DFT results

NiTa2Cl12 [P-1], -3.6% uniaxial strain along [100] by rVV10 (remark: doubtful) → electron band mass 4.03 m_0
In3 Pd2 Y1 [P6/mmm, #191] by PET-OMAD-S (machine-learned potential) → C44 49.54 GPa, ν (Hill average) 0.305, speed of sound (longitudinal, polycrystalline) 4.271 km/s, polycrystalline shear wave velocity 2.260 km/s, Debye temperature ΘD from the average sound velocity 273.9 K
In3AlP3As [P3m1], -2.25% biaxial strain in the (0001) plane by r²SCAN+D4 → V/N 24 Å³ per atom
ordered Mg0.25Cd0.75O [Pmmm, #47], +3% equibiaxial strain in (001) by BLYP → density of states within about 0.2 eV of the Fermi energy 0.063 states/eV per atom
As1 Se4 Tl3 Zn1 [P1, #1], -1% equibiaxial strain in (001) by HSEsol → calculated E_gap 0.6 eV
Ag1 Al5 Cu1 Pt1 [P4mm, #99], +0.75% uniaxial strain parallel to [001] by EAM (force field) (remark: doubtful: it relaxed to a cell whose proportions differ from the given one's by over 8%) → V/N 16 Å³ per atom
Ag2 O4 Tl1 [I41/a, #88] by MACE-MPA-0 (machine-learned potential) → bulk modulus B 97 GPa
O12 Sc6 Te1 [R-3, #148], under 8 GPa pressure by GW (G0W0 from PBE) → calculated E_gap 6.1 eV
Ag1 Co1 Ni1 Sb4 [C2/m, #12] by LDA → density of states within about 0.4 eV of the Fermi energy 0.572 states/eV per atom
Br1 C5 Cl2 I2 N1 [P21/c, #14] by LDA → hole effective mass (harmonic mean over directions) 1.562 m_0, modulus of rigidity (Hill average) 5.15 GPa, modulus of elasticity (Hill average) 13.85 GPa, ν (Hill average) 0.345
Ga1 Ni8 [I4/mmm, #139] by PBEsol → lowest zone-center optical phonon frequency (negative if imaginary) 167.2 1/cm
Ru1 Ti6 W5 [Immm, #71] by r2SCAN → formation energy from the elements 0.0 eV per atom